Calculated properties

Compound & Symmetry & Functional & Result \\
\hline
4H-MnSrO₃ & - & r²SCAN with spin–orbit coupling & μ_orb of Mn (spins ∥ c) -0.012 μB; orbital magnetic moment of manganese with spins along the a axis -0.013 μB \\
AgZn2MnSe4 & I-42m & r²SCAN with spin–orbit coupling & μ_orb of Mn (spins ∥ c) 0.019 μB; μ_orb of Se (spins ∥ c) 0.011 μB; orbital magnetic moment of manganese with spins along the a axis 0.023 μB; orbital magnetic moment of selenium with spins along the a axis 0.011 μB \\
monoclinic intermetallic Fe₂Pd₃Pt₄ & C2/m & r²SCAN with spin–orbit coupling & orbital moment μ_L of Fe for spins parallel to [1 0 −0.07] 0.083 μB; Fe orbital moment for magnetization along the b axis 0.081 μB \\
triclinic Y₂ZnCrO₆ (yttrium zinc chromium oxide) & P-1 & r²SCAN with spin–orbit coupling & orbital moment μ_L of Cr for spins parallel to [0.83 0.63 1] -0.039 μB; orbital moment μ_L of Cr for spins parallel to [1 −0.17 0] -0.037 μB \\
Zn2InCr3S8 & R-3m & r²SCAN with spin–orbit coupling & μ_orb of Cr (spins ∥ c) -0.017 μB; orbital magnetic moment of chromium with spins along the a axis -0.017 μB \\
tetragonal Y₂FeRh₅B₂ (yttrium iron rhodium boride) & P4/mbm & r²SCAN with spin–orbit coupling & μ_orb of Fe (spins ∥ c) 0.053 μB; orbital magnetic moment of yttrium with spins along the a axis -0.004 μB; orbital magnetic moment of iron with spins along the a axis 0.061 μB \\
monoclinic intermetallic Fe₂Ni₃ & C2/m & r²SCAN with spin–orbit coupling & orbital moment μ_L of Fe for spins parallel to [1 0 0.30] 0.065 μB; Fe orbital moment for magnetization along the b axis 0.055 μB \\
tetragonal CrMn₆SnN₂ (chromium manganese tin nitride) & P4/mmm & r²SCAN with spin–orbit coupling & μ_orb of Cr (spins ∥ c) -0.014 μB; μ_orb of N (spins ∥ c) 0.000 μB; Cr orbital moment for magnetization along the b axis -0.018 μB; N orbital moment for magnetization along the b axis 0.002 μB \\
orthorhombic intermetallic TaCoNi₂ & Pmmn & r²SCAN with spin–orbit coupling & μ_orb of Ta (spins ∥ c) 0.002 μB; Ta orbital moment for magnetization along the b axis 0.001 μB \\
orthorhombic Fe₂Si (iron silicide) & Pnma & r²SCAN with spin–orbit coupling & Si orbital moment for magnetization along the b axis -0.002 μB; μ_orb of Si (spins ∥ c) -0.001 μB \\
LiTlMnBr4 & I-4 & r²SCAN with spin–orbit coupling & μ_orb of Mn (spins ∥ c) 0.020 μB; orbital magnetic moment of manganese with spins along the a axis 0.009 μB \\
tetragonal intermetallic MnRh₅Al₄ & P4/mmm & r²SCAN with spin–orbit coupling & μ_orb of Mn (spins ∥ c) 0.016 μB; orbital magnetic moment of manganese with spins along the a axis 0.016 μB \\
monoclinic Gd₂Hf₂O₇ (gadolinium hafnium oxide) & C2/m & r²SCAN with spin–orbit coupling & orbital magnetic moment of gadolinium with spins along [104] 0.015 μB; Gd orbital moment for magnetization along the b axis 0.015 μB \\
tetragonal intermetallic V₄MoFe & P4/mmm & r²SCAN with spin–orbit coupling & μ_orb of Fe (spins ∥ c) 0.037 μB; orbital magnetic moment of iron with spins along the a axis 0.038 μB \\
tetragonal NiCoTe₂ (nickel cobalt telluride) & P-4m2 & r²SCAN with spin–orbit coupling & orbital magnetic moment of cobalt with spins along [110] 0.120 μB \\
orthorhombic FeVO₄ (iron vanadium oxide) & Pnc2 & r²SCAN with spin–orbit coupling & orbital magnetic moment of iron with spins along the a axis 0.016 μB; Fe orbital moment for magnetization along the b axis 0.015 μB \\